According to r²SCAN, ordered Ga₀.₆In₀.₄Bi in I4̄m2, No. 119 has a softest optical mode frequency at q = 0 (negative if unstable) of 26.07 cm-1.
According to r²SCAN, VMn3In2C2 in P3m1 has a softest optical mode frequency at q = 0 (negative if unstable) of 65.17 cm-1.
According to HSE06, Ga₅AlP₄Sb₂ in Pmm2, No. 25 has a softest optical mode frequency at q = 0 (negative if unstable) of 54.17 cm-1.
According to PET-OMat-S (machine-learned potential), LuZr₃ in P6̄m2, No. 187 has a softest optical mode frequency at q = 0 (negative if unstable) of 58.47 cm-1.
At the PBEsol level, monoclinic Ga₂S₃ in Cc, No. 9 shows a softest optical mode frequency at q = 0 (negative if unstable) of 67.86 cm-1.
At the PET-OMat-S (machine-learned potential) level, TiV₂Mo in F4̄3m, No. 216 shows a softest optical mode frequency at q = 0 (negative if unstable) of 164.1 cm-1.
According to r²SCAN, Pt₄AgTiCu₄ in Pmmm, No. 47 (-3% biaxial strain in the (100) plane) has a softest optical mode frequency at q = 0 (negative if unstable) of 46.33 cm-1.
According to r²SCAN, Zr2AuAg in Cmmm has a softest optical mode frequency at q = 0 (negative if unstable) of 64.62 cm-1.
At the PBEsol level, Ca₃S₂Te in P3̄m1, No. 164 (-1.5% biaxial strain in the (0001) plane) shows a softest optical mode frequency at q = 0 (negative if unstable) of 97.33 cm-1, a lattice thermal conductivity at 300 K, averaged over x, y and z of 6.650 W/(m·K), a lattice thermal conductivity κ_⊥ (normal to c) at 300 K of 7.040 W/(m·K), a c-axis κ_lat at 300 K of 5.871 W/(m·K) and a Tr(κ_L)/3 at 300 K with zero isotopic mass variance of 6.860 W/(m·K).
According to rVV10, ZrW2S5Se in Cm (at 1.5 GPa) has a softest optical mode frequency at q = 0 (negative if unstable) of 48.75 cm-1.
According to PBEsol, TiPtAl in P6₃/mmc, No. 194 (+2.4% uniaxial strain along [11-20], other dimensions held) has a softest optical mode frequency at q = 0 (negative if unstable) of 79.59 cm-1.
According to r²SCAN, Ca2ZnF6 in P-3m1 has a softest optical mode frequency at q = 0 (negative if unstable) of -183.8 cm-1, a direction-averaged optical dielectric constant of 2.430, a mean long-wavelength refractive index of 1.559 and a birefringence Δn (n_e − n_o) of 0.009.
According to r²SCAN, Ag₂ZnSiTe₄ in I4̄, No. 82 (on the lattice of Ag2ZnTiTe4) has a softest optical mode frequency at q = 0 (negative if unstable) of 31.70 cm-1.
At the HISS+SOC level, Y₂IrNi₃ in R3̄m, No. 166 shows a softest optical mode frequency at q = 0 (negative if unstable) of 100.4 cm-1.
At the HSE12s level, TaV₃P₂ in I4mm, No. 107 shows a softest optical mode frequency at q = 0 (negative if unstable) of 134.9 cm-1.
At the MACE-MPA-0 (machine-learned potential) level, SrAuNiZn in R3m, No. 160 shows a softest optical mode frequency at q = 0 (negative if unstable) of 36.46 cm-1.